First-principles data

Crystal, System, Theory, Remark, Result
"titanium cluster containing 2 atoms on alpha-cristobalite SiO₂(101), single silanol density 4.9 per nm²", "most stable configuration found, no reaction with the surface", GGA-PBEsol, the same calculation in r2SCAN+rVV10 missed its lab check; may include a change of the surface itself; an atom lies within the surface; rests on an intact structure that is metastable against reacting with the surface; the flat form isn't level, "energy released per atom when isolated adatoms aggregate into the cluster (positive if exothermic) 1.88 eV; single-atom removal energy, referenced to an isolated adatom on the surface 3.77 eV; E_f/atom, referenced to the bulk metal 2.59 eV; binding energy per atom relative to free atoms (positive = bound) 3.23 eV"
3-atom Ag cluster on the clean buckled-dimer Si(100)-p(2×2) surface, "most stable configuration found, no reaction with the surface", r²SCAN+rVV10, this method missed its lab check; may include a change of the surface itself, "energy released per atom when isolated adatoms aggregate into the cluster (positive if exothermic) 0.11 eV; single-atom removal energy, referenced to an isolated adatom on the surface 0.15 eV; E_f/atom, referenced to the bulk metal 0.27 eV; binding energy per atom relative to free atoms (positive = bound) 2.90 eV"
cluster of 2 In atoms on the clean Ta termination of θ-TaN(0001), "most stable configuration found, no reaction with the surface", RPBE, the same calculation in r2SCAN+rVV10 missed its lab check, "energy released per atom when isolated adatoms aggregate into the cluster (positive if exothermic) 0.08 eV; single-atom removal energy, referenced to an isolated adatom on the surface 0.17 eV; binding energy per atom relative to free atoms (positive = bound) 2.73 eV"
"a 2-atom Ir cluster on Mo(110), with half a layer of O in threefold hollows (2×1)", "lowest form found, including any reaction with the surface", RPBE, "the same calculation in r2SCAN+rVV10 missed its lab check; it reacts with the surface, and a lower structure may well be missing", "energy released per atom when isolated adatoms aggregate into the cluster (positive if exothermic) 0.60 eV; E_f/atom, referenced to the bulk metal 0.93 eV; binding energy per atom relative to free atoms (positive = bound) 5.59 eV"
a 6-atom Pt cluster on Ru(0001), "lowest form found, unreacted with the surface", RPBE, "the same calculation in r2SCAN+rVV10 missed its lab check; a larger cell may hold a lower, longer shape", "energy released per atom when isolated adatoms aggregate into the cluster (positive if exothermic) 0.28 eV; single-atom removal energy, referenced to an isolated adatom on the surface 0.68 eV; E_f/atom, referenced to the bulk metal -0.09 eV; binding energy per atom relative to free atoms (positive = bound) 4.92 eV; fragmentation energy into adsorbed clusters of 4 and 2 atoms 0.88 eV; fragmentation energy into adsorbed clusters of 3 and 3 atoms 0.51 eV"
2-atom titanium nucleus on the surface of monolayer WSe₂, "most stable configuration found, no reaction with the surface", HSE06+D3(BJ)//r²SCAN+rVV10, the same calculation in r2SCAN+rVV10 missed its lab check, "energy released per atom when isolated adatoms aggregate into the cluster (positive if exothermic) 0.44 eV; single-atom removal energy, referenced to an isolated adatom on the surface 0.88 eV; binding energy per atom relative to free atoms (positive = bound) 1.98 eV"
5-atom Cu cluster on the clean buckled-dimer Ge(100)-p(2×2) surface, "most stable configuration found, no reaction with the surface", rev-vdW-DF2, the same calculation in r2SCAN+rVV10 missed its lab check; an atom lies within the surface; may include a change of the surface itself; includes the cost of raising sunken adatoms to the surface, "energy released per atom when isolated adatoms aggregate into the cluster (positive if exothermic) 0.40 eV; single-atom removal energy, referenced to an isolated adatom on the surface 0.59 eV"
Pd_4 cluster on the clean W-terminated WC(0001) surface, "most stable configuration found, no reaction with the surface", RPBE, "the same calculation in r2SCAN+rVV10 missed its lab check; a larger cell may hold a lower, longer shape", "energy released per atom when isolated adatoms aggregate into the cluster (positive if exothermic) 0.02 eV; single-atom removal energy, referenced to an isolated adatom on the surface 0.05 eV; binding energy per atom relative to free atoms (positive = bound) 3.81 eV; fragmentation energy into adsorbed clusters of 2 and 2 atoms 0.09 eV"
3-atom tantalum nucleus on the clean α-Al₂O₃(0001) surface, "most stable configuration found, no reaction with the surface", r²SCAN+rVV10, this method missed its lab check, "energy released per atom when isolated adatoms aggregate into the cluster (positive if exothermic) 1.58 eV; single-atom removal energy, referenced to an isolated adatom on the surface 2.95 eV; E_f/atom, referenced to the bulk metal 2.92 eV; binding energy per atom relative to free atoms (positive = bound) 5.38 eV"
a 5-atom Cu cluster on W(110), "lowest form found, unreacted with the surface", GGA-PBEsol, the same calculation in r2SCAN+rVV10 missed its lab check, "energy released per atom when isolated adatoms aggregate into the cluster (positive if exothermic) 0.24 eV; single-atom removal energy, referenced to an isolated adatom on the surface 0.32 eV; E_f/atom, referenced to the bulk metal -0.04 eV; binding energy per atom relative to free atoms (positive = bound) 4.11 eV; fragmentation energy into adsorbed clusters of 3 and 2 atoms 0.48 eV"
6-atom niobium nucleus on the surface of monolayer MoS₂, "most stable configuration found, no reaction with the surface", GGA-PBEsol, the same calculation in r2SCAN+rVV10 missed its lab check, "energy released per atom when isolated adatoms aggregate into the cluster (positive if exothermic) 2.44 eV; E_f/atom, referenced to the bulk metal 2.07 eV"
"a 6-atom Ir cluster on bare TiN(111), ending in Ti", "lowest form found, unreacted with the surface", RPBE, "the same calculation in r2SCAN+rVV10 missed its lab check; a larger cell may hold a lower, longer shape; the slab's magnetism may be an artefact", "energy released per atom when isolated adatoms aggregate into the cluster (positive if exothermic) -0.09 eV; single-atom removal energy, referenced to an isolated adatom on the surface -0.62 eV; E_f/atom, referenced to the bulk metal -0.61 eV; binding energy per atom relative to free atoms (positive = bound) 7.14 eV; fragmentation energy into adsorbed clusters of 4 and 2 atoms -0.46 eV; fragmentation energy into adsorbed clusters of 3 and 3 atoms -0.49 eV"
a 6-atom Au cluster on Ir(111), "lowest form found, unreacted with the surface", r²SCAN+rVV10, "this method missed its lab check; a larger cell may hold a lower, longer shape", "energy released per atom when isolated adatoms aggregate into the cluster (positive if exothermic) 0.26 eV; single-atom removal energy, referenced to an isolated adatom on the surface 0.43 eV; E_f/atom, referenced to the bulk metal 0.11 eV; binding energy per atom relative to free atoms (positive = bound) 3.70 eV; fragmentation energy into adsorbed clusters of 4 and 2 atoms 0.64 eV; fragmentation energy into adsorbed clusters of 3 and 3 atoms 0.70 eV"
3-atom In nucleus on a Ta(110) substrate, "most stable configuration found, no reaction with the surface", RPBE, the same calculation in r2SCAN+rVV10 missed its lab check, "energy released per atom when isolated adatoms aggregate into the cluster (positive if exothermic) 0.12 eV; single-atom removal energy, referenced to an isolated adatom on the surface 0.24 eV; binding energy per atom relative to free atoms (positive = bound) 2.53 eV"
5-atom Ti nucleus on a Cu(100) substrate, "most stable configuration found, no reaction with the surface", r²SCAN+rVV10, this method missed its lab check, "energy released per atom when isolated adatoms aggregate into the cluster (positive if exothermic) 0.65 eV; single-atom removal energy, referenced to an isolated adatom on the surface 0.63 eV; E_f/atom, referenced to the bulk metal 0.78 eV; binding energy per atom relative to free atoms (positive = bound) 4.10 eV; fragmentation energy into adsorbed clusters of 3 and 2 atoms 0.98 eV"
"supported Al_6 cluster on SiC(0001) (4H polytype, one terminal H on every top Si site)", "most stable configuration found, no reaction with the surface", r²SCAN+rVV10, "this method missed its lab check; a larger cell may hold a lower, longer shape", "energy released per atom when isolated adatoms aggregate into the cluster (positive if exothermic) 1.87 eV; E_f/atom, referenced to the bulk metal 1.57 eV; binding energy per atom relative to free atoms (positive = bound) 2.17 eV; fragmentation energy into adsorbed clusters of 4 and 2 atoms 3.81 eV; fragmentation energy into adsorbed clusters of 3 and 3 atoms 4.09 eV"
4-atom iridium nucleus on the surface of monolayer WS₂, "most stable configuration found, no reaction with the surface", r²SCAN+rVV10, this method missed its lab check, "energy released per atom when isolated adatoms aggregate into the cluster (positive if exothermic) 1.46 eV; single-atom removal energy, referenced to an isolated adatom on the surface 2.35 eV; E_f/atom, referenced to the bulk metal 3.32 eV; binding energy per atom relative to free atoms (positive = bound) 4.26 eV"
a 6-atom Mo cluster on monolayer 1T-PtSe2, "lowest form found, unreacted with the surface", GGA-PBEsol, "the same calculation in r2SCAN+rVV10 missed its lab check; a larger cell may hold a lower, longer shape; rests on an intact structure that is metastable against reacting with the surface; the program warned about an electronic state; a cluster reacted with the surface in this method; the flat form isn't level", "energy released per atom when isolated adatoms aggregate into the cluster (positive if exothermic) 2.26 eV; single-atom removal energy, referenced to an isolated adatom on the surface 3.92 eV"
a 2-atom Ir cluster on monolayer h-BN, "lowest form found, unreacted with the surface", GGA-PBEsol, the same calculation in r2SCAN+rVV10 missed its lab check, "energy released per atom when isolated adatoms aggregate into the cluster (positive if exothermic) 1.64 eV; single-atom removal energy, referenced to an isolated adatom on the surface 3.27 eV; E_f/atom, referenced to the bulk metal 5.11 eV; binding energy per atom relative to free atoms (positive = bound) 3.27 eV"
Cu_5 on graphene, "most stable configuration found, no reaction with the surface", GGA-PBEsol, the same calculation in r2SCAN+rVV10 missed its lab check, "energy released per atom when isolated adatoms aggregate into the cluster (positive if exothermic) 1.63 eV; single-atom removal energy, referenced to an isolated adatom on the surface 2.17 eV; E_f/atom, referenced to the bulk metal 1.90 eV; binding energy per atom relative to free atoms (positive = bound) 2.18 eV; fragmentation energy into adsorbed clusters of 3 and 2 atoms 1.87 eV"
Ag5 adsorbed on single-layer 1T-HfS₂, "most stable configuration found, no reaction with the surface", rev-vdW-DF2, the same calculation in r2SCAN+rVV10 missed its lab check, "energy released per atom when isolated adatoms aggregate into the cluster (positive if exothermic) 0.43 eV; single-atom removal energy, referenced to an isolated adatom on the surface 0.60 eV; E_f/atom, referenced to the bulk metal 1.02 eV; binding energy per atom relative to free atoms (positive = bound) 1.75 eV; fragmentation energy into adsorbed clusters of 3 and 2 atoms 1.01 eV"
2-atom Ru cluster on the bare GaAs(110) surface, "lowest energy found, reactions with the surface allowed", HSE06+D3(BJ)//r²SCAN+rVV10, "the same calculation in r2SCAN+rVV10 missed its lab check; an atom lies within the surface; it reacts with the surface, and a lower structure may well be missing", energy released per atom when isolated adatoms aggregate into the cluster (positive if exothermic) 0.39 eV; binding energy per atom relative to free atoms (positive = bound) 4.19 eV
supported Ir_5 cluster on bare m-HfO₂(-111), "most stable configuration found, no reaction with the surface", r²SCAN+rVV10, this method missed its lab check; rests on an intact structure that is metastable against reacting with the surface, "energy released per atom when isolated adatoms aggregate into the cluster (positive if exothermic) 2.09 eV; single-atom removal energy, referenced to an isolated adatom on the surface 2.75 eV; fragmentation energy into adsorbed clusters of 3 and 2 atoms 2.89 eV"
a 5-atom Ta cluster on bare TiC(100), "lowest form found, unreacted with the surface", RPBE, the same calculation in r2SCAN+rVV10 missed its lab check; rests on an intact structure that is metastable against reacting with the surface, "energy released per atom when isolated adatoms aggregate into the cluster (positive if exothermic) 0.94 eV; single-atom removal energy, referenced to an isolated adatom on the surface 0.86 eV; E_f/atom, referenced to the bulk metal 1.52 eV; binding energy per atom relative to free atoms (positive = bound) 5.96 eV"